DFT results

Q: What does r²SCAN+rVV10 give for Ru(EtCp)2 adsorbed on amorphous Al2O3 with 7.2 F per nm² (coverage 0.45 per nm², intact) (remark: one small patch, and a learned potential made the glass; the surface is metastable, as it has a lower form)?
A: The shortest bond from adsorbate C to surface Al is 2.30 Å, the largest change in C-C bond length on adsorption is 0.036 Å and the largest change in Ru-C bond length on adsorption is -0.032 Å.

Task: estimate the r²SCAN ΔSCF on r²SCAN+rVV10 geometries result for a Cl atom (bonded to 3 W of the surface) of reacted TaCl5 (split into Cl4Ta (on W) and Cl (on W)) on pristine tungsten (110) substrate (at a coverage of 0.88/nm²) (remark: not checked against measurements; other products may be lower).
Answer: core-level Cl 2p3/2 binding-energy shift (relative to Cl bonded to Ta in gaseous TaCl5, a mean over 5 such atoms, after adding the adsorbate-free surface's work function) -1.53 eV, initial-state part of the Cl 2p3/2 shift (relative to Cl bonded to Ta in gaseous TaCl5, a mean over 5 such atoms, after adding the adsorbate-free surface's work function) 1.11 eV and final-state (screening) part of the Cl 2p3/2 shift (relative to Cl bonded to Ta in gaseous TaCl5, a mean over 5 such atoms, after adding the adsorbate-free surface's work function) -2.64 eV

Q: What does rev-vdW-DF2//r²SCAN+rVV10 give for the etch step (*N)2(*NH)Ti(NH2) + HCl(g) → (*N)2(*NH)TiCl + NH3(g) (HCl replacing NH2; Ti in place of the reacting Si atom) on β-Si3N4(0001) with surface group densities of 6.0 nm⁻² for NH2 and 6.0 nm⁻² for NH (1.50 nm² surface cell) (remark: not checked against measurements)?
A: The reaction energy (from the separated reactants to the separated products) is -1.30 eV, the reaction energy (from the separated reactants to the adsorbed products, before desorption) is -1.41 eV and the desorption energy of the gaseous product is 0.11 eV.

Task: estimate the rev-vdW-DF2 on r²SCAN+rVV10 geometries result for the reaction Si-O + H2 → Si-H + H-O of one molecule with one Si-O bond in Hf2Si2O5N2 in the amorphous state (lowest located in a site search for this bond type) (remark: the same calculation in r2SCAN+rVV10 missed its lab check on reaction energies; a learned potential made the glass; the search is unsure in glasses with a metal).
Answer: reaction energy (from the free gas and the empty glass, negative if favourable) 0.02 eV

Q: What does r²SCAN+rVV10 give for the band of the bend of SiH bonded to three Si (4 modes per cell) at the reacting site after the step SiHCl3(g) → SiHCl2* + Cl* (at two bonded surface atoms (bare Ge and bare Ge)) on Si(110) covered with hydrogen except at the reacting site (cell area 1.3 nm²) (remark: the product may have lower forms)?
A: The harmonic wavenumber (intensity-weighted mean) is 624 cm-1 and the harmonic wavenumber with D in place of H is 465 cm-1.

Q: What does transition-state theory on r²SCAN+rVV10 give for the reaction SiH3* → SiH2* + H* (decomposition of an adsorbed fragment; the group's H moves to a surface C atom that is bonded to its site) at two bonded surface atoms (C-SiH3 and bare C) on otherwise H-covered diamond(110) (1.07 nm² cell) (remark: this method missed its lab check on barriers; the reference surface relaxed to a lower form)?
A: The log10 of the rate constant of crossing the barrier in s⁻¹ (700 °C) is 8.1, the log10 of the rate constant of crossing the barrier in s⁻¹ (900 °C) is 8.9 and the log10 of the rate constant of crossing the barrier in s⁻¹ (1100 °C) is 9.6.

Q: What does RPBE//rev-vdW-DF2 give for CH3CH2OH(ads) → CH2CH2OH(ads) + H(ads) on acetylacetonate-covered Rh(111) (1.9 ligands/nm²) (1.57 nm² cell, acac: acetylacetonate) (remark: not checked against measurements)?
A: The reaction energy (each species adsorbed separately) is 0.40 eV.

Q: What does PBEsol give for Re4/Al(111) (most stable isomer identified, with any surface reaction) (remark: the same calculation in r2SCAN+rVV10 missed its lab check; includes a reaction with the surface)?
A: The binding energy per atom against isolated adatoms (positive if bound) is 2.63 eV, the energy per atom relative to the bulk metal is 1.07 eV and the binding energy per atom against free atoms (positive if bound) is 7.72 eV.